First-principles data

- stannous chloride (C2/m, monoclinic): r2SCAN+rVV10 min. optical phonon freq. at Γ (imag. as negative) -33.88 1/cm
- CuAl2-type iron digermanide, (110) in-plane biaxial strain of +0.8%: GGA-PBEsol min. optical phonon freq. at Γ (imag. as negative) 137.5 1/cm
- Co2Ru2YLaB4 (C222, orthorhombic), +0.75% [100] uniaxial strain: r²SCAN min. optical phonon freq. at Γ (imag. as negative) 108.8 1/cm
- Al5As4Sb (Imm2): GFN1-xTB (tight binding) min. optical phonon freq. at Γ (imag. as negative) -28.32 1/cm
- B19 VPt (Pmma), +1.5% uniaxial strain along [001]: HSE min. optical phonon freq. at Γ (imag. as negative) -36.13 1/cm
- CGe3 (P-4m2, tetragonal): r²SCAN (remark: metallic, and in good metals electrons carry most of the heat; the lattice part leaves out scattering by electrons, so may be too high) min. optical phonon freq. at Γ (imag. as negative) 111.0 1/cm, lattice thermal conductivity (κxx + κyy + κzz)/3 at 300 K 41.45 W/m-K, lattice thermal conductivity perpendicular to the c axis at 300 K 42.53 W/m-K, lattice thermal conductivity parallel to c (300 K) 39.28 W/m-K, κl,avg (300 K, no isotope scattering) 49.93 W/m-K
- ScCsS2 (P63/mmc, hexagonal), -4.5% [1-100] uniaxial strain: HSE min. optical phonon freq. at Γ (imag. as negative) 46.85 1/cm
- Co4NbSc (F-43m, cubic), (110) in-plane biaxial strain of +2%: GGA-PBEsol min. optical phonon freq. at Γ (imag. as negative) 63.70 1/cm
- LiTaF6 (C2/m): r²SCAN min. optical phonon freq. at Γ (imag. as negative) -27.50 1/cm, direction-averaged optical dielectric constant 2.059, zero-frequency electronic refractive index (directional average) 1.435
- Heusler TiCo2Sn (Fm-3m): r²SCAN min. optical phonon freq. at Γ (imag. as negative) 210.9 1/cm
- Ba2O (P4/nmm, tetragonal): optPBE-vdW min. optical phonon freq. at Γ (imag. as negative) 50.33 1/cm
- Ga2In4P3As3 (Pmm2, orthorhombic): r²SCAN min. optical phonon freq. at Γ (imag. as negative) 44.05 1/cm, lattice thermal conductivity (κxx + κyy + κzz)/3 at 300 K 17.47 W/m-K, κl,avg (300 K, no isotope scattering) 17.59 W/m-K
- TiNb2HfC4 (P2/m, monoclinic): PET-OMat-S (machine-learned potential) min. optical phonon freq. at Γ (imag. as negative) 139.2 1/cm
- mercurous nitrite (P21/c, monoclinic), P = 6 GPa: PET-MAD-S 1.6+D3(BJ) (machine-learned potential) min. optical phonon freq. at Γ (imag. as negative) 29.16 1/cm
- Pb3Sn3S4Se2 (P3m1), -1% uniaxial strain along [0001]: r²SCAN min. optical phonon freq. at Γ (imag. as negative) -39.98 1/cm
- AgTi (Pmma, orthorhombic), (010) in-plane biaxial strain of +2.4%: r²SCAN min. optical phonon freq. at Γ (imag. as negative) 79.90 1/cm
- Mn4BC (I422, tetragonal): HSE min. optical phonon freq. at Γ (imag. as negative) -141.6 1/cm
- Pb3Ge5 (Pmm2, orthorhombic): r²SCAN min. optical phonon freq. at Γ (imag. as negative) 18.62 1/cm
- Zn4Cd2S5Se (R3m, rhombohedral): PET-MAD-S 1.6 (machine-learned potential) min. optical phonon freq. at Γ (imag. as negative) 28.63 1/cm
- BaMgGa2Al (I-4m2): HSE min. optical phonon freq. at Γ (imag. as negative) 96.75 1/cm
- HgCd4S3Te2 (R3m, rhombohedral): PET-OMat-S (machine-learned potential) min. optical phonon freq. at Γ (imag. as negative) 19.45 1/cm
- GaAl3As2Sb2 (P3m1): HSE min. optical phonon freq. at Γ (imag. as negative) 45.91 1/cm
- K2PBr5 (I4mm, tetragonal): r2SCAN+D3(BJ) min. optical phonon freq. at Γ (imag. as negative) 19.31 1/cm, direction-averaged optical dielectric constant 3.544, zero-frequency electronic refractive index (directional average) 1.883, refractive index difference ne − no -0.251
- Cu3Au-type Ni3Mn, -2% [110] uniaxial strain: HSE min. optical phonon freq. at Γ (imag. as negative) 204.9 1/cm